The etch step (*Si)2(*SiH)SiF + HF(g) + HF(g) → (*Si)2SiF2 + *SiH2 + HF(g) (HF breaking the Si-Si dimer bond, with a second HF as the proton's relay) on H-terminated Si(100)-(2×1), one H per dimer atom (in-plane supercell area: 1.18 nm2) was studied in rev-vdW-DF2//r2SCAN+rVV10 (remark: not checked against measurements; a better way to the gas may need less; other bonds change too; the product probably lies well above its usual form), where its desorption energy (E_des) of the gas-phase product equals 0.29 eV. The etch step *HfCl2 + *O + HF(g) + HF(g) → *HfCl2-F + *O-H + HF(g) (HF splitting its H-F bond over HfCl2 and O, with a second HF as the proton's relay) on chlorinated m-HfO2(-111) with Cl coverages of 2.3 nm⁻² terminal and 6.9 nm⁻² bridging (at a site where one Hf atom starts bonded to O at 1.98, O at 2.03, O at 2.06, O at 2.17, O at 2.31, Cl at 2.42, Cl at 2.73 Å, 1.31 nm² cell) was studied in rev-vdW-DF2//r2SCAN+rVV10 (remark: not checked against measurements; a better way to the gas may need less; includes the strain of a crowded layer), where its desorption energy (E_des) of the gas-phase product equals 0.62 eV. The etch step *Al + *NH2 + HI(g) → *Al-I + NH3(g) (HI turning NH2 into NH3) on AlN(0001) with 3 NH2 + 1 NH3 per four top-layer Al atoms, one on each (lateral cell size: 1.00 nm²) was studied in HSE06-D3(BJ)//r2SCAN+rVV10 (remark: not checked against measurements; a better way to the gas may need less; other bonds change too; the polar slab has an unscreened field), where its desorption energy of the gas-phase product equals 1.92 eV. The etch step (*O)3Si(CH3) + HF(g) + H2O(g) → (*O)2SiF(CH3) + *OH + H2O(g) (HF breaking the Si-O back bond, with H2O as the proton's relay) on α-cristobalite SiO2(101) with 4.9 single silanols per nm² (1.63 nm² cell) was studied in HSE06-D3(BJ)//r2SCAN+rVV10 (remark: not checked against measurements; a better way to the gas may need less), where its desorption energy of the gas-phase product equals 0.37 eV. Within r2SCAN+rVV10, the etch step *NbF3 + *F → NbF4(g) (the Nb is an adatom, and takes F from the terrace) on Nb(110) with 3.3 F/nm² on the terrace (in-plane supercell area: 1.23 nm2) (remark: not checked against measurements; the open-shell product is less sure; the product is barely a minimum) is found to have a desorption energy (E_des) of the gas-phase product of 3.29 eV. Within rev-vdW-DF2//r2SCAN+rVV10, the etch step *MoF2 + *F → MoF3(g) (the Mo is an adatom, and takes F from the terrace) on Mo(110) with 0.9 F/nm² on the terrace (in-plane supercell area: 1.12 nm2) (remark: not checked against measurements; a structure isn't fully relaxed; its electronic state is in doubt; the open-shell product is less sure) is found to have a desorption energy (E_des) of the gas-phase product of 3.95 eV. Within RPBE//r2SCAN+rVV10, the etch step (*N)2SiF2 + HF(g) + iPrOH(g) → (*N)SiF3 + *NH + CH3(CH(CH3)(OH))(g) (HF breaking the Si-N back bond, with iPrOH as the proton's relay; once the site has reacted with 1 HF; the site also has a dative bond to *NH2) on β-Si3N4(0001) with 6.0 NH2 and 6.0 NH per nm² (1.50 nm² cell) (remark: not checked against measurements; a better way to the gas may need less) is found to have a desorption energy of the gas-phase product of 0.04 eV. Within r2SCAN+rVV10, the etch step *W + *F → WF(g) (the W is an adatom, and takes F from the terrace) on W(110) with 0.9 F/nm² on the terrace (in-plane supercell area: 1.13 nm2) (remark: not checked against measurements; a structure isn't fully relaxed; the open-shell product is less sure) is found to have a desorption energy (E_des) of the gas-phase product of 6.47 eV.